DFT results

We ran LAK on r2SCAN geometries on an In atom (bonded to 5 O; to 6 O without the defect; 2.34 Å from the defect) at an O vacancy holding one H (charge -1; as H on metal; the missing O was bonded to 2 In and 2 Zn; nearest metals Zn at 2.1 Å, In at 2.2 Å, In at 2.3 Å, Zn at 2.8 Å and Zn at 3.0 Å) in non-crystalline In-Zn oxide of metal composition In:Zn = 1:3 (remark: such values missed their lab check, which had only other elements; a learned potential made the glass; it may ionize in a larger cell; metals trap two of the electrons, and in HSE06 such forms are almost never as stable as charge +1) and found that its quadrupole coupling C_Q of ¹¹⁵In is 255 MHz.

When gaseous MoCpCl(CO)3 is calculated with ωB97X-D3(BJ), the dipole moment is 5.16 D.

We ran LDA on antipolar o-ZrO$_2$ (Pbca) with 12.5% Al cation substitution compensated by 3.12% vacancies on the O sublattice (clamped to the polar phase's (001) plane at 0% biaxial strain, in its own lowest orientation, one quasi-random Zr28Al4O62 cell) (remark: not checked against measurements) and found that its energy relative to the monoclinic film is 51.5 meV per formula unit.

When the recoil ejection of AlCl2 from the surface of rearranged form of amorphous Al2O3 with OH, then modified (OH replaced by Cl: 5.4 per nm²) (kick along the outward normal to the group AlCl2 as a whole, which has 2 Al-O bonds to the surface and whose Al lies 1.77 Å below the highest atom, 1.11 nm² cell at 0 K, one trajectory after a recoil of 23.68 eV) is calculated with r2SCAN molecular dynamics (remark: a learned potential made the glass), the force pulling the AlCl2 back (at 61.57 fs) is 3.20 eV/Å, the force pulling the AlCl2 back (at 72.07 fs) is 1.88 eV/Å, the force pulling the AlCl2 back (at 82.57 fs) is 0.89 eV/Å and the force pulling the AlCl2 back (at 94.57 fs) is 0.37 eV/Å.

We ran optB88-vdW on rev-vdW-DF2 geometries on an ordered monolayer of the carboxylic acid C7H5F9O2 (R-COOH → RCOO* + ½ H2, R = 1H,1H,2H,2H-perfluorohexyl) on adsorbate-free W(110) surface (remark: not checked against measurements; a small difference, which magnifies errors; at one density or more, a carboxylate has bent over, and binds through its carbon too) and found that its reaction energy per added molecule (on going from 2.36 to 2.83 per nm², negative if favourable) is -2.1 eV and its reaction energy per added molecule (on going from 2.83 to 3.54 per nm², negative if favourable) is -3.3 eV.

When Ga-site Be neighboring Ga-site Ca in monoclinic gallium(III) oxide (charge -1, spin 1/2, on the Ga site with 4 O at a mean 1.84 Å and the Ga site with 6 O at a mean 2.00 Å, about C1 symmetry, nucleus: Ga with 6 O at 1.92 to 2.08 Å, 4.0 Å from the atom with the most spin) is calculated with HSE06, the quadrupole coupling eQVzz/h of ⁶⁹Ga is 10.4 MHz, the field-gradient asymmetry η is 0.17, the net spin on the atom (in its Voronoi cell) is 0.000 electrons, the net s spin on the atom (in its PAW sphere) is -0.001 electrons and the net d spin on the atom (in its PAW sphere) is 0.001 electrons.

When polar orthorhombic (Pca21) HfO2 with K on 6.25% of the cation sites and compensating vacancies on 4.69% of the O sites (stress-free, one quasi-random Hf30K2O61 cell, single domain, axis 1 the long one and 3 along the polarization as counted from fluorite) is calculated with LDA (remark: not checked against measurements; the polar phase is strongly distorted), the piezoelectric constant e33 is -1.12 C/m², the piezoelectric constant e31 is -0.51 C/m², the piezoelectric constant e32 is -1.11 C/m², the piezoelectric constant e15 is 0.05 C/m² and the piezoelectric constant e24 is 0.54 C/m².

When the gas-phase dissociative electron attachment e⁻ + PtHMe(cod) → PtHMe⁻ + cod (cod: 1,5-cyclooctadiene) is calculated with r2SCAN-D4//ωB97X-D3(BJ) (remark: not checked against measurements), the thermochemical threshold energy at 0 K is 1.84 eV.

When Sn hopping between interstitial positions in zincblende boron nitride (path: the lowest for long-range travel, charge +2) is calculated with r²SCAN (remark: a rival form or path lies close; not checked against measurements), the migration barrier at a hydrostatic volume change of -1.5% is 7.112 eV, the migration barrier at a hydrostatic volume change of +1.5% is 6.996 eV, the migration barrier at -2% biaxial strain in the (001) plane in the most favourable orientation is 7.607 eV, the migration barrier at +2% biaxial strain in the (001) plane in the most favourable orientation is 7.026 eV, the migration barrier at -1% strain under uniaxial stress along [110] in the most favourable orientation is 6.816 eV and the migration barrier at +1% strain under uniaxial stress along [110] in the most favourable orientation is 6.803 eV.

When an interstitial Ar atom in cubic scandia (Ia-3, #206) is calculated with r2SCAN with HSE06 band edges (remark: the carriers may be the host's own; a lower state may be missing; the host's gap may be too narrow; the carriers probably lie mostly on the host's atoms), the transition level above valence band (0/-1) is 5.03 eV and the transition level below conduction band (0/-1) is 0.67 eV.

When the recoil ejection of F from the surface of fluorinated bixbyite In2O3(111), with 10.1 F per nm² (kick along the outward normal to the F atom, which has 2 F-In bonds to the surface and lies 0.39 Å below the highest atom, 1.78 nm² cell at 0 K, one trajectory after a recoil of 5.52 eV) is calculated with r2SCAN molecular dynamics, the greatest force pulling the F back is 2.76 eV/Å, the rise of the F at the greatest force is 0.71 Å, the angle of its flight from the normal (as the F comes clear) is 18 degrees, the kinetic energy of its lateral motion (as the F comes clear) is 0.08 eV, the kinetic energy of the slab (as the F comes clear) is 0.45 eV and the largest displacement in the slab (as the F comes clear) is 0.44 Å.

When gaseous Te(NH2)(NHtBu) (name: amido(tert-butylamido)tellurium) is calculated with B2GP-PLYP-D3(BJ)//ωB97X-D3(BJ) (remark: not checked against measurements; the ion is at best metastable), the adiabatic ionization energy is 7.16 eV.